DFT results

Q: What does r2SCAN give for tetragonal TcMo4Ti3Cu24Se32 (I-42m, no. 121)?
A: The energy of formation is -0.49 eV/atom.

Q: What does r2SCAN give for orthorhombic NiW3B3 (Cmcm, no. 63)?
A: The density is 14.85 g/cm³, the energy above competing phases is -8 meV/atom, the cohesive energy is 7.17 eV/atom and the states at Fermi level is 0.28 per eV per atom.

Task: estimate the r2SCAN result for monoclinic Ga2CaSi2O8 (C2/c, no. 15).
Answer: energy of formation -2.74 eV/atom

Task: estimate the r2SCAN result for rhombohedral NbInO3 (R-3, no. 148).
Answer: density 4.81 g/cm³, energy above competing phases 60 meV/atom and cohesive energy 5.75 eV/atom